Crystal & Symmetry & Case & Method & Remark & Result \\
\hline
α-quartz silica & - & Ir substituting for Si, charge 0, spin 3/2, about C1 symmetry, nucleus: Ir with 4 O at 1.84 to 1.86 Å, part of the defect and with the most spin & DD-PBE0 on HSE06 geometries & - & spin-up minus spin-down electron count in the atom's Voronoi cell 2.006 electrons \\
the gas-phase ligand exchange SiH(CH3)3 + SiH2Cl2 → SiHCl(CH3)2 + SiH2ClCH3 & - & - & ωB97X-D3(BJ) & - & length of the newly formed Si–Cl bond in the first product 2.07 Å; BO_Mayer(Si–Cl) of the new bond in product 1 1.10; charge on Si in the first product from Hirshfeld population analysis 0.37 e; new Si–C bond length in the second product 1.86 Å; Mayer bond index for the Si-C bond formed in the second product 1.13; q$_{Hirshfeld}$(Si) in product 2 0.35 e \\
Al_6 on clean β-Mo$_{2}$N(001) & - & non-reacted adsorption configuration & RPBE & the same calculation in r2SCAN+rVV10 missed its lab check & energy of the heaped or upright form less the flat-lying form 0.44 eV \\
pair of neutral Ar and Lu atoms in vacuum & - & pair potential normalized to the Coulomb repulsion of the bare nuclei, lowest electronic state obtained & scalar-relativistic r2SCAN & not checked against measurements & screening function χ at an internuclear separation of 2.2 Å 0.000205; screening function χ at an internuclear separation of 2.4 Å 0.000122; screening function χ at an internuclear separation of 2.6 Å 7.38e-05; screening function χ at an internuclear separation of 2.8 Å 4.61e-05; screening function χ at an internuclear separation of 3 Å 2.93e-05; screening function χ at an internuclear separation of 3.25 Å 1.62e-05 \\
Ru(EtCp)2 adsorbed on β-Si3N4(0001) with 6.0 F and 6.0 NH per nm² & - & undissociated, 0.67 molecules/nm² & HSE06-D3//r2SCAN+rVV10 & not checked against measurements & adsorption energy, negative when adsorption is favourable -0.81 eV \\
the gas-phase ion-pair formation e⁻ + WCp(CO)2 → W(CO)2⁺ + Cp⁻ + e⁻ & - & - & B2GP-PLYP-D3(BJ)//ωB97X-D3(BJ) & not checked against measurements; a ground state's spin is unsure & thermochemical threshold at 0 K 10.59 eV \\
PhSH adsorbed on bare θ-TaN(0001), ending in Ta & - & coverage 1.12 per nm², reacted: split into C6H5S (on Ta) and H (on Ta), 1 S-H bond opened & vdW-DF2 & the same calculation in r2SCAN+rVV10 missed its lab check; the surface is metastable, as it has a lower form; other products may be lower & reactive adsorption energy E$_{ads}$ vs. gas-phase adsorbate (more negative = stronger binding) -4.58 eV \\
IrAl & Pm$\bar{3}$m & (110) APB, R = 1/2[1$\bar{1}$1], after in-plane translation from the ideal configuration, in-plane biaxial strain ε = −2% & r2SCAN meta-GGA & rough & expansion normal to the fault plane 0.18 Å \\
nickel monosilicide & Pnma & MnP-type cell with c > a > b, compressive load parallel to [010], lateral and shear stresses relaxed & r2SCAN meta-GGA & not well converged with the k-mesh, so an early peak may not be real & true stress in compression at 0.8% strain 0.69 GPa; true stress in compression at 2% strain 1.62 GPa; true stress in compression at 3% strain 2.39 GPa; true stress in compression at 4% strain 3.12 GPa; true stress in compression at 4.5% strain 3.01 GPa; true stress in compression at 5% strain 2.71 GPa \\
wurtzite ZnO & P63mc & Li on Zn's site next to S on O's site, charge -1, atom: Li with 3 O at 1.93 to 1.94 Å and 1 S at 2.27 Å, part of the defect & PBEsol ΔSCF on r2SCAN geometries & such values missed their lab check, which had only other elements & Li 1s BE shift referenced to the lithium-on-zinc defect with charge -1 -0.10 eV \\
gaseous SiCl3(NEt2)⁻ & - & doublet, anion of: trichloro(diethylamino)silane & ωB97X-D3(BJ) & - & maximum bond angle θ(Cl-Si-N) 105 deg \\
InGaZnO$_{4}$ in the amorphous phase & - & In atom (bonded to 5 O; 3.42 Å from the defect) at interstitial H (charge -1; as H on metal; nearest metals Zn at 1.7 Å, Ga at 1.8 Å, Zn at 2.7 Å, Ga at 2.9 Å and Zn at 3.0 Å) & r2SCAN meta-GGA & not checked against measurements; a learned potential made the glass; usually not the lowest form at this charge; without the cell's charged background, about 0.2 eV higher per unit of positive charge; with the core hole its sign may differ & initial-state In 1s binding energy relative to the average for indium in the defect-free film 0.17 eV; initial-state chemical shift of the In 1s XPS binding energy from the same atom's defect-free value -0.18 eV \\